Calculated properties

1. LiAsO3 (C2/c), (100) surface, ending in half a plane of Li over O, from the bulk band edges: DFT-HSE06 ionization potential 7.72 eV
2. tetragonal SrBi2Ta2O9, (001) face, SrO-terminated, with 2 O beneath, from the bulk band edges: DFT-HSE06 ionization potential 4.83 eV
3. B4 O7 Sr1 (#31), (010) face, terminated by 2 O, with 2 B and SrO beneath, from the bulk band edges: DFT-r2SCAN ionization potential 6.99 eV
4. delafossite CuInO2, (01-15) face, terminated by a half layer of InO2, with Cu beneath, from the bulk band edges: DFT-r2SCAN ionization potential 5.51 eV
5. strontium iron tungsten oxide Sr3Fe2WO9 (#12), (100) face, O-terminated, with O beneath, from the bulk band edges: r2SCAN+U ionization potential 5.77 eV
6. H5 K3 O14 P4 (#15), (100) face, terminated by a half layer of H, with O beneath, from the bulk band edges: DFT-r2SCAN ionization potential 7.85 eV
7. melilite-type Ba2ZnGe2O7, (110) face, GeO-terminated, with 2 O beneath, from the bulk band edges: DFT-HSE06 ionization potential 7.68 eV
8. Ca1 Mg1 O7 P2 (#2), (101) face, terminated by 2 O, with Mg beneath, from the bulk band edges: DFT-HSE06 ionization potential 8.72 eV
9. MnSiF6 (R-3), (0001) surface, ending in half a plane of Mn over 3 F, from the bulk band edges: DFT-HSE06 ionization potential 9.44 eV
10. Ba4GeSiS8 (Pmc21), (010) surface, ending in Ba over 2 S, from the bulk band edges: DFT-HSE06 ionization potential 5.16 eV
11. cesium silver chloride Cs2AgCl3 (#62), (100) face, Cs-terminated, with Cl beneath, from the bulk band edges: r2SCAN+rVV10 ionization potential 5.03 eV
12. Mg3VO4 (P2/c), (10-1) surface, ending in Mg3VO4 over Mg3VO4, from the bulk band edges: DFT-HSE06 ionization potential 2.96 eV